Computed values

[PET-OMat-S (machine-learned potential)] NaCrTe2 (P-3m1): shear modulus (Hill average) = 21.10 GPa, Young's modulus (Hill average) = 53.11 GPa, elastic constant C11 = 72.00 GPa, elastic constant C12 = 21.43 GPa, elastic constant C13 = 22.46 GPa, elastic constant C33 = 55.21 GPa
[DFT (r2SCAN)] monoclinic Bi2Ge2Se7 (C2/m): onset of strong absorption (10 per μm) = 0.843 eV, reflectance at 589 nm = 38.64 %, refractive index at 589 nm = 3.401, extinction coefficient at 589 nm = 1.674, refractive index at 193 nm = 1.417, extinction coefficient at 193 nm = 1.484
[DFT (PBEsol)] cubic Hf4GaS8 (hafnium gallium sulfide) (F-43m): volume = 21 Å³ per atom
[DFT (PBEsol)] tetragonal Sr2ScRuO6 (strontium scandium ruthenium oxide) (P4/mmm), P4/mmm-type order, 67% pairs of dissimilar atoms: volume = 13 Å³ per atom
[SevenNet-0 (machine-learned potential)] GaTaO4 (Imm2): formation energy = -2.4 eV per atom
[DFT (PBEsol)] Tl2Al2Se3S (Pm): calculated smallest direct gap = 2.298 eV
[DFT (PBEsol)] tetragonal zinc orthosilicate (I-42d), under uniaxial strain of -1% in the [001] direction: electron effective mass = 0.33 electron masses
[PET-OMAD-S (machine-learned potential)] orthorhombic molybdenum diphosphide (Cmc21), under uniaxial strain of -1.5% in the [100] direction: energy relative to the unstrained cell = 1.999 meV/atom, uniaxial stress, positive in tension = -2.952 GPa
[DFT (LDA)] orthorhombic ZrCoSi (zirconium cobalt silicide) (Pnma), +3% (100) biaxial strain: density of states within about 0.4 eV of the Fermi level = 0.760 states/eV per atom
[DFT (PBEsol)] orthorhombic intermetallic BaSrPt2Pb6 (Amm2), in the BaSrPt2Sn6 lattice: density of states within about 0.2 eV of the Fermi level = 0.368 states/eV per atom
[BEEF-vdW] cubic intermetallic Rh7Al (Fm-3m), -2.25% (001) biaxial strain, out-of-plane dimension fixed: calculated band gap = 0.0 eV
[rVV10] rhombohedral Na2OsCl6 (sodium osmium chloride) (R-3): magnetic moment = 0.2 μB per atom